Computed values

According to r2SCAN+U+rVV10, In2CrTiF8 (space group No. 2) has an average spin moment per Cr atom including induced moments of 3 μB and an average spin moment per Ti atom including induced moments of 1 μB.